DFT results

We ran r2SCAN meta-GGA on one He atom captured by the Ru monovacancy in ruthenium monosilicide (RuSi) (Pm-3m, No. 221) (remark: not checked against measurements) and found that its log10 of the vacancies per host atom needed to trap half of the He (100 °C) is -58.0, its log10 of the vacancies per host atom needed to trap half of the He (400 °C) is -31.9 and its log10 of the vacancies per host atom needed to trap half of the He (800 °C) is -19.8. When one He atom captured by the Zr monovacancy in zirconium disilicide (ZrSi2) (Cmcm, No. 63) is calculated with RPBE on rescaled r2SCAN geometries (remark: not checked against measurements), the log10 of the vacancies per host atom needed to trap half of the He (100 °C) is -30.8, the log10 of the vacancies per host atom needed to trap half of the He (400 °C) is -17.5 and the log10 of the vacancies per host atom needed to trap half of the He (800 °C) is -11.3. We ran PBEsol on rescaled r2SCAN geometries on He trapped at a vacancy of Al in Mo3Al (Pm-3n) (remark: not checked against measurements) and found that its log10 of the vacancies per host atom needed to trap half of the He (100 °C) is -35.1, its log10 of the vacancies per host atom needed to trap half of the He (400 °C) is -19.6 and its log10 of the vacancies per host atom needed to trap half of the He (800 °C) is -12.4. We ran r2SCAN+rVV10 on rescaled r2SCAN geometries on one He atom captured by the Al monovacancy in nickel monoaluminide (NiAl) (Pm-3m, No. 221) (remark: not checked against measurements; the lone vacancy reconstructs, with one Ni atom moved from its own site to a site of Al) and found that its log10 of the vacancies per host atom needed to trap half of the He (100 °C) is -40.9, its log10 of the vacancies per host atom needed to trap half of the He (400 °C) is -22.3 and its log10 of the vacancies per host atom needed to trap half of the He (800 °C) is -13.7. We ran PBEsol on rescaled r2SCAN geometries on one He atom captured by the N monovacancy in molybdenum mononitride (MoN) (Pnma, No. 62) (remark: not checked against measurements) and found that its log10 of the vacancies per host atom needed to trap half of the He (100 °C) is -19.0, its log10 of the vacancies per host atom needed to trap half of the He (400 °C) is -11.0 and its log10 of the vacancies per host atom needed to trap half of the He (800 °C) is -7.3. We ran r2SCAN+rVV10 on rescaled r2SCAN geometries on He trapped at a vacancy in Al (Fm-3m) (remark: not checked against measurements) and found that its log10 of the vacancies per host atom needed to trap half of the He (100 °C) is -36.8, its log10 of the vacancies per host atom needed to trap half of the He (400 °C) is -20.2 and its log10 of the vacancies per host atom needed to trap half of the He (800 °C) is -12.5. We ran r2SCAN meta-GGA on one He atom captured by the Al monovacancy in Ru2Al3 (I4/mmm, No. 139) (the lowest of the inequivalent Al sites) (remark: not checked against measurements) and found that its log10 of the vacancies per host atom needed to trap half of the He (100 °C) is -35.9, its log10 of the vacancies per host atom needed to trap half of the He (400 °C) is -20.2 and its log10 of the vacancies per host atom needed to trap half of the He (800 °C) is -12.8. We ran RPBE on rescaled r2SCAN geometries on one He atom captured by the N monovacancy in tantalum(III) nitride (TaN) (P-62m, No. 189) (remark: not checked against measurements) and found that its log10 of the vacancies per host atom needed to trap half of the He (100 °C) is -14.5, its log10 of the vacancies per host atom needed to trap half of the He (400 °C) is -8.2 and its log10 of the vacancies per host atom needed to trap half of the He (800 °C) is -5.2.